First-principles data

Within DD-PBE0 on r2SCAN geometries, one excess W atom in amorphous carbon hydrogenated to 36 at.% H (cell average, taking the minimum-energy configuration from each cell) (remark: not checked against measurements; the glass is a bond-switching model; an electronic state is unsure) is found to have a (+/0) thermodynamic transition level above the valence band edge of 0.91 eV.
Within PBEsol on HSE06 geometries, a complex of substitutional silicon on the hafnium site and substitutional tungsten on the hafnium site (Si_Hf–W_Hf) in monoclinic HfO2 (charge +1, spin 1/2, about C1 symmetry, nucleus: Si with 4 O at 1.64 to 1.71 Å, part of the defect, 3.82 Å from the atom with the most spin) is found to have a site spin magnetisation (Voronoi-cell integration) of 0.001 electrons.